{"formula": "amorphous-phase InGaZnO4", "case": "O atom (bonded to 3 In and 1 Zn; 3.52 Å from the defect) at interstitial H (charge -1; as a hydroxyl; nearest metals Zn at 2.6 Å, Zn at 2.7 Å, In at 2.7 Å, Ga at 3.1 Å and Ga at 3.3 Å)", "xc": "LAK on r²SCAN geometries", "remark": "such values missed their lab check; a learned potential made the glass; metals trap two of the electrons, and in HSE06 such forms are almost never as stable as charge +1; includes a lasting rearrangement of the glass", "C_Q(¹⁷O) [MHz]": 1.84}